First-principles data

crystal & space group & functional & volume [Å³ per atom] \\
\hline
As$_{2}$CsGaLiRb & Pbcm, no. 57 & HSE06+D3 & 25.9 \\
WIr2 & P21/m & r2SCAN & 14.6 \\
LuScAs2 & I41/amd & r2SCAN & 21.7 \\
NiRuY$_{2}$ & Fm-3m, no. 225 & r2SCAN & 19.5 \\